At the PBEsol level, the band of the antisymmetric Hf-O stretch of O bonded to three Hf (mixed with the skeletal bend at Hf bonded to seven O; antisymmetric Hf-O stretch of O bonded to two Hf; one mode per cell) at the reacting site before the step (O)2HfCl2* + H2O → (O)2HfCl(OH)* + HCl (earlier: HfCl4 binds at O-H and loses Cl as HCl, then the grafted group loses Cl as HCl to another O-H) on hydroxylated monoclinic HfO2(-111) slab carrying 2.3 bridging and 2.3 terminal OH groups per square nanometer (1.3 nm² cell) (remark: not checked against measurements; less sure, as it couples to atoms that were held) shows an infrared intensity per cell for polarization perpendicular to the surface of 22 km/mol. According to rev-vdW-DF2, the band of the free N-H stretch of hydrogen-bonded NH2 bonded to Si (one mode per cell) at the reacting site before the step N-HfCl(NH2)2* + NH3 → N-Hf(NH2)3* + HCl (earlier: HfCl4 binds at N-H and loses Cl as HCl, then NH3 replaces the grafted group's Cl with NH2, releasing HCl (twice)) on (0001)-oriented β-Si3N4 with 6.0 NH2 and 6.0 NH surface species per nm² (1.5 nm² cell) (remark: not checked against measurements) has an infrared intensity per cell for polarization perpendicular to the surface of 0.8 km/mol. According to PBEsol, the band of the C-C stretch of CH bonded to two C and Hf (the higher in wavenumber of 2 such; 4 modes per cell) at the reacting site after the step O-H* + HfCp2Me2 → O-Hf(C5H5)2Me* + CH4 on (101) surface of α-cristobalite SiO2 with 4.9 Q³ silanols/nm² (1.6 nm² cell) (remark: not checked against measurements; the product may have lower forms; rough, from few k-points) has an IR intensity per cell summed over both in-plane directions of 3.0 km/mol. At the rev-vdW-DF2 level, the band of the Hf-Cl stretch of Cl bonded to Hf (mixed with the Hf-O stretch of O bonded to Hf and three Zr; one mode per cell) at the reacting site after the step O-H* + O-HfCl3* → (O)2HfCl2* + HCl (earlier: HfCl4 binds at O-H and loses Cl as HCl) on hydroxylated m-ZrO2(-111) with 4.5 bridging OH/nm² (1.3 nm² cell) (remark: not checked against measurements; the product may have lower forms; less sure, as it couples to atoms that were held) shows an infrared intensity per cell for polarization perpendicular to the surface of 49 km/mol. According to PBEsol, the band of the scissor of SH2 bonded to Zn (the higher in wavenumber of 2 such; one mode per cell) at the reacting site after the step S-H* + SiMe3(NMe2) → S-SiMe3* + HNMe2 on H2S/zb-ZnS(110) (one molecule per top-layer Zn, 1/3 dissociated into SH and H) (1.2 nm² cell) (remark: not checked against measurements; the product may have lower forms; rough, from few k-points) has an IR intensity per cell summed over both in-plane directions of 86 km/mol. According to rev-vdW-DF2, the band of the antisymmetric Mo-F stretch of F bonded to Mo and W (mixed with the W-F stretch of F bonded to Mo and W; 2 modes per cell) at the reacting site after the step MoF6 → MoF5* + F* on bare W(110) (1.1 nm² cell) (remark: not checked against measurements; the product may have lower forms) has an infrared intensity per cell for polarization perpendicular to the surface of 1.0 km/mol. According to r2SCAN+rVV10, the band of the antisymmetric Si-H stretch of SiH3 bonded to Si (mixed with the antisymmetric Si-H stretch of SiH3 bonded to C; one mode per cell) at the reacting site after the step Si2H6(g) → SiH3* + SiH3* (at the two atoms of one dimer (bare Si and bare C)) on (2×1) Si(001) with H termination everywhere else (2.4 nm² cell) (remark: not checked against measurements; the product may have lower forms) has an infrared intensity per cell for polarization perpendicular to the surface of 1.1 km/mol. At the rev-vdW-DF2 level, the band of the symmetric Si-C stretch of CH3 bonded to Si (one mode per cell) at the reacting site after the step O-H* + O-SiMe2(NMe2)* → (O)2SiMe2* + HNMe2 (earlier: SiMe2(NMe2)2 binds at O-H and loses NMe2 as HNMe2) on hydroxylated α-Al2O3(0001) surface with 15.3 bridging OH groups per nm² (1.4 nm² cell) (remark: not checked against measurements; the product may have lower forms) shows an infrared intensity per cell for polarization perpendicular to the surface of 0.0 km/mol. According to r2SCAN+rVV10, the band of the rock of CH3 bonded to N (the 2nd highest in wavenumber of 3 such; one mode per cell) at the reacting site after the step SiMe3* → SiMe2* + Me* (earlier: SiMe3(NMe2) dissociates at its bond to NMe2) on Ir(111) with no preadsorbed species (1.0 nm² cell) (remark: not checked against measurements; the product may have lower forms) has an infrared intensity per cell for polarization perpendicular to the surface of 0.0 km/mol. At the rev-vdW-DF2 level, the band of the umbrella of CH3 bonded to N (mixed with the antisymmetric deformation of CH3 bonded to Si; 2 modes per cell) at the reacting site after the step SiMe3(NMe2) → SiMe3* + NMe2* on Rh(111) with no preadsorbed species (1.0 nm² cell) (remark: not checked against measurements; the product may have lower forms) shows an infrared intensity per cell for polarization perpendicular to the surface of 2.7 km/mol. According to PBEsol, the band of the O-H stretch of weakly hydrogen-bonded OH bonded to Ga (one mode per cell) at the reacting site before the step O-H* + SiH3(NiPr2) → O-SiH3* + HNiPr2 on a-InGaZnO4 (6.9 OH/nm²) (1.2 nm² cell) (remark: not checked against measurements; one small patch, and a learned potential made the glass) has an infrared intensity per cell for polarization perpendicular to the surface of 0.0 km/mol. At the PBEsol level, the band of the umbrella of CH3 bonded to Si (one mode per cell) at the reacting site after the step SiH3CH3(g) → SiH2CH3* + H* (at the two atoms of one dimer (bare Si and bare Si)) on clean Si0.5Ge0.5(001)-2×1 slab (2.5 nm² cell) (remark: not checked against measurements; the product may have lower forms) shows an infrared intensity per cell for polarization perpendicular to the surface of 1.0 km/mol. According to rev-vdW-DF2, the band of the C-H stretch of CH3 bonded to three Ru (the higher in wavenumber of 2 such; one mode per cell) at the reacting site after the step AlMe3 → AlMe2* + Me* on Ru(0001), with a quarter layer of O in hcp hollows (2×2) (1.0 nm² cell) (remark: not checked against measurements; the product may have lower forms) has an infrared intensity per cell for polarization perpendicular to the surface of 0.0 km/mol. At the r2SCAN+rVV10 level, the band of the Mo-O stretch of O bonded to Mo and Ti (one mode per cell) at the reacting site before the step MoO2Cl* → MoO2* + Cl* (earlier: MoO2Cl2 dissociates at its bond to Cl) on bare TiO2(101) (anatase) (1.2 nm² cell) (remark: not checked against measurements) shows an infrared intensity per cell for polarization perpendicular to the surface of 43 km/mol. At the PBEsol level, the band of the C-H stretch of CH3 bonded to N (the 2nd highest in wavenumber of 3 such; one mode per cell) at the reacting site after the step SiMe3(NMe2) → SiMe3* + NMe2* on uncovered hexagonal La2O3(0001) (1.2 nm² cell) (remark: not checked against measurements; the product may have lower forms; rough, from few k-points) shows an IR intensity per cell summed over both in-plane directions of 290 km/mol. At the PBEsol level, the band of the symmetric C-H stretch of CH3 bonded to N (8 modes per cell) at the reacting site after the step Hf(NMe2)4 → Hf(NMe2)3* + NMe2* on bare GaN(10-10) surface with no adsorbates (1.0 nm² cell) (remark: not checked against measurements; the product may have lower forms; rough, from few k-points) shows an IR intensity per cell summed over both in-plane directions of 250 km/mol. According to PBEsol, the band of the bend of SiH bonded to Ge and two Si (2 modes per cell) at the reacting site after the step GeH4(g) → GeH3* + H* (at the two atoms of one dimer (bare Si and bare Si)) on clean Si0.75Ge0.25(001)-2×1 slab (2.4 nm² cell) (remark: not checked against measurements; the product may have lower forms) has an infrared intensity per cell for polarization perpendicular to the surface of 0.3 km/mol. According to PBEsol, the band of the bend of CH bonded to two C and three Mo (mixed with the bend of CH bonded to two C, Mo and Pt; the 3rd highest in wavenumber of 4 such; 2 modes per cell) at the reacting site after the step Pt(MeCp)Me3 → Pt(MeCp)Me2* + Me* on Mo(110) with no preadsorbed species (1.1 nm² cell) (remark: not checked against measurements; other bonds also changed, which the equation doesn't show; the product may have lower forms) has an infrared intensity per cell for polarization perpendicular to the surface of 0.6 km/mol. At the PBEsol level, the band of the rock of BH2 bonded to two Ge (mixed with the twist of BH2 bonded to two Ge; one mode per cell) at the reacting site after the step B2H6(g) → BH3* + BH3(g) (at the two atoms of one dimer (bare Ge and bare Ge)) on (2×1) Ge(001) with H termination everywhere else (2.6 nm² cell) (remark: not checked against measurements; the product may have lower forms) shows an infrared intensity per cell for polarization perpendicular to the surface of 0.0 km/mol. At the rev-vdW-DF2 level, the band of the symmetric Mo-O stretch of O bonded to Mo (one mode per cell) at the reacting site after the step O-H* + MoO2Cl2 → O-MoO2Cl* + HCl on TiN(111) with a full layer of O on the sites of the next N layer and H on one O in three (0.9 nm² cell) (remark: not checked against measurements; an idealized termination; the product may have lower forms) shows an infrared intensity per cell for polarization perpendicular to the surface of 44 km/mol.